First-principles data

pair of neutral Ba and Hf atoms in vacuum, lowest-lying state found, central collision (b = 0), energy in the centre-of-mass frame by scalar-relativistic r²SCAN (remark: not checked against measurements) => distance of closest approach at 1000 eV 0.750 angstrom, distance of closest approach at 3000 eV 0.554 angstrom
pair of neutral Sn and I atoms in vacuum, lowest-lying state found, central collision (b = 0), energy in the centre-of-mass frame by scalar-relativistic PBE0 (remark: not checked against measurements) => distance of closest approach at 1 eV 2.089 angstrom, distance of closest approach at 3 eV 2.002 angstrom, distance of closest approach at 10 eV 1.818 angstrom, distance of closest approach at 30 eV 1.572 angstrom, distance of closest approach at 100 eV 1.265 angstrom, distance of closest approach at 300 eV 1.006 angstrom
Kr–Kr pair (neutral atoms, isolated), lowest-lying state found, central collision (b = 0), energy in the centre-of-mass frame by scalar-relativistic MP2 (remark: the same calculation in r2SCAN missed its lab check on noble gases' repulsion below 80 eV) => distance of closest approach at 1 eV 2.665 angstrom, distance of closest approach at 3 eV 2.336 angstrom, distance of closest approach at 10 eV 1.947 angstrom, distance of closest approach at 30 eV 1.567 angstrom, distance of closest approach at 100 eV 1.170 angstrom, distance of closest approach at 300 eV 0.875 angstrom
pair of neutral Sb and Te atoms in vacuum, lowest-lying state found, central collision (b = 0), energy in the centre-of-mass frame by scalar-relativistic r²SCAN (remark: not checked against measurements) => distance of closest approach at 1000 eV 0.740 angstrom, distance of closest approach at 3000 eV 0.532 angstrom
pair of neutral C and Os atoms in vacuum, lowest-lying state found, central collision (b = 0), energy in the centre-of-mass frame by scalar-relativistic MP2 (remark: not checked against measurements; lacks spin-orbit coupling, which matters here) => distance of closest approach at 1 eV 1.268 angstrom, distance of closest approach at 3 eV 1.238 angstrom, distance of closest approach at 10 eV 1.158 angstrom, distance of closest approach at 30 eV 1.025 angstrom, distance of closest approach at 100 eV 0.834 angstrom
an isolated pair of neutral Ca and Pt atoms, lowest electronic state found, head-on collision, by centre-of-mass energy by scalar-relativistic LDA (remark: not checked against measurements; lacks spin-orbit coupling, which matters here) => distance of closest approach at 1 eV 1.646 angstrom, distance of closest approach at 3 eV 1.594 angstrom, distance of closest approach at 10 eV 1.475 angstrom, distance of closest approach at 30 eV 1.304 angstrom, distance of closest approach at 100 eV 1.069 angstrom
pair of neutral Na and Mg atoms in vacuum, lowest-lying state found, central collision (b = 0), energy in the centre-of-mass frame by scalar-relativistic PBE0 (remark: not checked against measurements) => distance of closest approach at 1 eV 2.255 angstrom, distance of closest approach at 3 eV 1.856 angstrom, distance of closest approach at 10 eV 1.351 angstrom, distance of closest approach at 30 eV 1.043 angstrom, distance of closest approach at 100 eV 0.788 angstrom, distance of closest approach at 300 eV 0.541 angstrom
an isolated pair of neutral Se and In atoms, lowest electronic state found, head-on collision, by centre-of-mass energy by scalar-relativistic CCSD(T) (remark: not checked against measurements) => distance of closest approach at 1 eV 1.875 angstrom, distance of closest approach at 3 eV 1.795 angstrom, distance of closest approach at 10 eV 1.629 angstrom, distance of closest approach at 30 eV 1.408 angstrom, distance of closest approach at 100 eV 1.136 angstrom, distance of closest approach at 300 eV 0.904 angstrom